First-principles data

Crystal  System  Theory  Remark  Result
Cu (111), bare  reaction Hf(NMe2)4 → C8H23HfN4* + H* (by C-H scission; Hf(NMe2)4 = tetrakis(dimethylamido)hafnium) at a full inhibitor layer of benzotriazole (bound by benzotriazole → C6H4N3* + ½ H2; 4.7 per nm²), less one molecule per cell,, 1.48 nm² cell, gas at 10 Pa  transition-state theory on optB88-vdW//r2SCAN+rVV10  not checked against measurements; assumes that the H is carried off; the inhibitors move aside, over an unknown barrier; with estimated vibrations  base-10 logarithm of the per-site net rate in s⁻¹ at 150 °C, assuming no competing reactions -13.7; base-10 logarithm of the per-site net rate in s⁻¹ at 250 °C, assuming no competing reactions -12.2; base-10 logarithm of the per-site net rate in s⁻¹ at 350 °C, assuming no competing reactions -11.0
Mo (110), bare  reaction Hf(NMe2)4 → Hf(NMe2)3* + NMe2* (Hf(NMe2)4 = tetrakis(dimethylamido)hafnium) at a full inhibitor layer of 3-hexyne (bound by hexyne → C6H9* + ½ H2; 3.3 per nm²), 1.54 nm² cell, gas at 10 Pa  transition-state theory on r2SCAN+rVV10  not checked against measurements; a structure isn't fully relaxed; from a constrained structure, not a true saddle; the final products' energy is unknown; with estimated vibrations  base-10 logarithm of the per-site net rate in s⁻¹ at 150 °C, assuming no competing reactions -38.1; base-10 logarithm of the per-site net rate in s⁻¹ at 250 °C, assuming no competing reactions -32.1; base-10 logarithm of the per-site net rate in s⁻¹ at 350 °C, assuming no competing reactions -27.9
Si(100)-p(2×2) (bare surface, buckled dimers)  reaction PCl3 → PCl2* + Cl*, 1.18 nm² cell, gas at 10 Pa  transition-state theory on HSE06-D3(BJ)//r2SCAN+rVV10  r2SCAN+rVV10 missed its lab check on sticking probabilities; an upper limit; no saddle was found  base-10 logarithm of the per-site net rate in s⁻¹ at 150 °C, assuming no competing reactions 4.3; base-10 logarithm of the per-site net rate in s⁻¹ at 250 °C, assuming no competing reactions 4.3; base-10 logarithm of the per-site net rate in s⁻¹ at 350 °C, assuming no competing reactions 4.3; base-10 logarithm of the per-site net rate in s⁻¹ at 450 °C, assuming no competing reactions 4.2
Pt (111), bare  reaction Mo(NtBu)2(NMe2)2 → C12H29MoN4* + H* (by C-H scission; Mo(NtBu)2(NMe2)2 = bis(tert-butylimido)bis(dimethylamido)molybdenum), 1.07 nm² cell, gas at 10 Pa  transition-state theory on optB88-vdW//r2SCAN+rVV10  r2SCAN+rVV10 missed its lab check on sticking probabilities; its electronic state is in doubt; with estimated vibrations  base-10 logarithm of the per-site net rate in s⁻¹ at 150 °C, assuming no competing reactions 4.0; base-10 logarithm of the per-site net rate in s⁻¹ at 250 °C, assuming no competing reactions 4.1; base-10 logarithm of the per-site net rate in s⁻¹ at 350 °C, assuming no competing reactions 4.1; base-10 logarithm of the per-site net rate in s⁻¹ at 450 °C, assuming no competing reactions 4.0
a-Si3N4 with 4.3 NH2/nm² and 4.3 NH/nm²  reaction benzotriazole → C6H4N3* + H* (by N-H scission, opening one of the surface's Si-N bonds), 1.16 nm² cell, gas at 10 Pa  transition-state theory on HSE06-D3(BJ)//r2SCAN+rVV10  r2SCAN+rVV10 missed its lab check on sticking probabilities; its edge-sharing tetrahedra may be unusually reactive; one patch of a glass that a learned potential made; the product can fall back, so it assumes a further step that takes 1 s; the slab has a lower form; with estimated vibrations  base-10 logarithm of the per-site net rate in s⁻¹ at 150 °C, assuming no competing reactions -4.6; base-10 logarithm of the per-site net rate in s⁻¹ at 250 °C, assuming no competing reactions -6.1; base-10 logarithm of the per-site net rate in s⁻¹ at 350 °C, assuming no competing reactions -7.2; base-10 logarithm of the per-site net rate in s⁻¹ at 450 °C, assuming no competing reactions -8.0
hydroxylated monoclinic ZrO2(-111), with 4.5 bridging OH per nm²  reaction MoCl5 → MoCl4* + Cl* at a full inhibitor layer of butylphosphonic acid (bound by BuPO3H2 + OH* → PC4H10O3* + H2O; 4.5 per nm²), less one molecule per cell,, 1.33 nm² cell, gas at 10 Pa  transition-state theory on rev-vdW-DF2//r2SCAN+rVV10  not checked against measurements; a product has no bond to the surface, and might desorb; a surface atom is drawn up, over an unknown barrier; an unconfirmed saddle; the reference layer relaxed to a lower form; with estimated vibrations  base-10 logarithm of the per-site net rate in s⁻¹ at 250 °C, assuming no competing reactions -12.5; base-10 logarithm of the per-site net rate in s⁻¹ at 400 °C, assuming no competing reactions -9.8; base-10 logarithm of the per-site net rate in s⁻¹ at 550 °C, assuming no competing reactions -8.1
amorphous HfO2 with 6.7 OH per nm²  reaction HfCl4 → HfCl3* + Cl* at a full inhibitor layer of aniline (bound by aniline + OH* → C6H6N* + H2O; 4.2 per nm²), 1.19 nm² cell, gas at 10 Pa  transition-state theory on ωB97M-V//r2SCAN+rVV10  not checked against measurements; an unconfirmed saddle; one patch of a glass that a learned potential made; other bonds change too; the product can fall back, so it assumes a further step that takes 1 s; with estimated vibrations  base-10 logarithm of the per-site net rate in s⁻¹ at 150 °C, assuming no competing reactions -20.5; base-10 logarithm of the per-site net rate in s⁻¹ at 250 °C, assuming no competing reactions -19.2; base-10 logarithm of the per-site net rate in s⁻¹ at 350 °C, assuming no competing reactions -18.3
a-Al2O3 with an OH site density of 7.2 sites/nm²  reaction Hf(NEtMe)4 → HfC12H32N4(H)* (in which the surface's O-H bond parts, with what it took from the surface in brackets; Hf(NEtMe)4 = tetrakis(ethylmethylamido)hafnium), 2.22 nm² cell, gas at 10 Pa  transition-state theory on ωB97M-V//r2SCAN+rVV10  r2SCAN+rVV10 missed its lab check on sticking probabilities; includes a surface proton's move; no saddle was found; one patch of a glass that a learned potential made; the product can fall back, so it assumes a further step that takes 1 s; the slab has a lower form  base-10 logarithm of the per-site net rate in s⁻¹ at 150 °C, assuming no competing reactions 4.1; base-10 logarithm of the per-site net rate in s⁻¹ at 250 °C, assuming no competing reactions 4.0; base-10 logarithm of the per-site net rate in s⁻¹ at 350 °C, assuming no competing reactions 1.8; base-10 logarithm of the per-site net rate in s⁻¹ at 450 °C, assuming no competing reactions -0.9
bare TiN(100)  reaction Mo(PhEt)2 → Mo(PhEt)* + PhEt* (Mo(PhEt)2 = bis(ethylbenzene)molybdenum) at a full inhibitor layer of butanethiol (bound by BuSH → C4H9S* + ½ H2; 5.6 per nm²), 1.78 nm² cell, gas at 10 Pa  transition-state theory on r2SCAN+rVV10  not checked against measurements; a structure isn't fully relaxed; from a constrained structure, not a true saddle; its electronic state is in doubt; the final products' energy is unknown; the inhibitors move aside, over an unknown barrier; the reference layer relaxed to a lower form; with estimated vibrations  base-10 logarithm of the per-site net rate in s⁻¹ at 150 °C, assuming no competing reactions -113.7; base-10 logarithm of the per-site net rate in s⁻¹ at 250 °C, assuming no competing reactions -92.4; base-10 logarithm of the per-site net rate in s⁻¹ at 350 °C, assuming no competing reactions -77.8
amorphous SiO2 with 4.1 OH per nm², carrying the product of O-H* + Ru(EtCp)(dmpd) → O-Ru(EtCp)* + Hdmpd  reaction Ru(EtCp)* + H2 → RuH* + EtCpH, 1.45 nm² cell, gas at 10 Pa  transition-state theory on optB88-vdW//r2SCAN+rVV10  not checked against measurements; a structure isn't fully relaxed; one patch of a glass that a learned potential made; the precursor's own reaction is doubtful; the product can fall back, so it assumes a further step that takes 1 s; the reference surface isn't in its lowest form; the reference surface relaxed to a lower form; the saddle may be that of another motion; the slab has a lower form; with estimated vibrations  base-10 logarithm of the per-site net rate in s⁻¹ at 150 °C, assuming no competing reactions -12.2; base-10 logarithm of the per-site net rate in s⁻¹ at 250 °C, assuming no competing reactions -12.1; base-10 logarithm of the per-site net rate in s⁻¹ at 350 °C, assuming no competing reactions -12.1; base-10 logarithm of the per-site net rate in s⁻¹ at 450 °C, assuming no competing reactions -12.0
W (110), bare  reaction [C5H4N]* + Mo(CO)6 → [C5H4N]Mo(CO)5* + CO at a full inhibitor layer of pyridine (bound by pyridine → C5H4N* + ½ H2; 4.7 per nm²), 1.48 nm² cell, gas at 10 Pa  transition-state theory on r2SCAN+rVV10  not checked against measurements; a higher saddle may lie on the way; with estimated vibrations  base-10 logarithm of the per-site net rate in s⁻¹ at 150 °C, assuming no competing reactions -31.6; base-10 logarithm of the per-site net rate in s⁻¹ at 250 °C, assuming no competing reactions -26.1; base-10 logarithm of the per-site net rate in s⁻¹ at 350 °C, assuming no competing reactions -22.3
a-TiO2 with an OH site density of 4.1 sites/nm²  reaction [C4H12NSi]* + Ru(tmm)(CO)3 → [C4H12NSi]Ru(tmm)(CO)2* + CO (Ru(tmm)(CO)3 = tricarbonyl(trimethylenemethane)ruthenium) at a full inhibitor layer of bis(dimethylamino)dimethylsilane (bound by SiMe2(NMe2)2 + H* → SiC4H12N* + C2H7N; 2.0 per nm²), less one molecule per cell,, 1.46 nm² cell, gas at 10 Pa  transition-state theory on r2SCAN+rVV10  not checked against measurements; an unconfirmed saddle; one patch of a glass that a learned potential made; with estimated vibrations  base-10 logarithm of the per-site net rate in s⁻¹ at 150 °C, assuming no competing reactions -19.2; base-10 logarithm of the per-site net rate in s⁻¹ at 250 °C, assuming no competing reactions -15.7; base-10 logarithm of the per-site net rate in s⁻¹ at 350 °C, assuming no competing reactions -13.3
AlN(0001), with NH2 on three in four of the top Al atoms and NH3 on the rest, carrying the product of Mo(CO)6 → Mo(CO)5* + CO  reaction Mo(CO)5* + H2 → Mo(CO)5(H2) (which leaves the surface), 1.00 nm² cell, gas at 10 Pa  transition-state theory on HSE06-D3(BJ)//r2SCAN+rVV10  not checked against measurements; the polar slab has an unscreened field  base-10 logarithm of the per-site net rate in s⁻¹ at 150 °C, assuming no competing reactions -6.7; base-10 logarithm of the per-site net rate in s⁻¹ at 250 °C, assuming no competing reactions -4.6; base-10 logarithm of the per-site net rate in s⁻¹ at 350 °C, assuming no competing reactions -3.1; base-10 logarithm of the per-site net rate in s⁻¹ at 450 °C, assuming no competing reactions -2.0
Ru (0001), bare  reaction Ru(cymene)(chd) → C16H21Ru* + H* (by C-H scission; Ru(cymene)(chd) = (1,3-cyclohexadiene)(p-cymene)ruthenium) at a full inhibitor layer of acetic acid (bound by AcOH → C2H3O2* + ½ H2; 7.6 per nm²), less one molecule per cell,, 1.57 nm² cell, gas at 10 Pa  transition-state theory on optB88-vdW//r2SCAN+rVV10  not checked against measurements; assumes that the H is carried off; with estimated vibrations  base-10 logarithm of the per-site net rate in s⁻¹ at 150 °C, assuming no competing reactions -13.7; base-10 logarithm of the per-site net rate in s⁻¹ at 250 °C, assuming no competing reactions -11.6; base-10 logarithm of the per-site net rate in s⁻¹ at 350 °C, assuming no competing reactions -10.2
a-Ta2O5 with an OH site density of 4.7 sites/nm²  reaction O-H* + MoCl5 → O-MoCl4* + HCl at a full inhibitor layer of acetylacetone (enol) (bound by Hacac + OH* → C5H7O2* + H2O; 3.1 per nm²), 1.27 nm² cell, gas at 10 Pa  transition-state theory on HSE06-D3(BJ)//r2SCAN+rVV10  not checked against measurements; one patch of a glass that a learned potential made; the slab has a lower form; with estimated vibrations  base-10 logarithm of the per-site net rate in s⁻¹ at 250 °C, assuming no competing reactions -1.8; base-10 logarithm of the per-site net rate in s⁻¹ at 400 °C, assuming no competing reactions -1.5; base-10 logarithm of the per-site net rate in s⁻¹ at 550 °C, assuming no competing reactions -1.3